At the RPBE on r2SCAN geometries level, Mo diffusing by the vacancy mechanism in Al2Pt in #225 (on Al's site, paired with a vacancy of Al) (remark: the same calculation in r2SCAN missed its lab check) shows an activation energy for diffusion with a frozen-in vacancy concentration of 1.29 eV.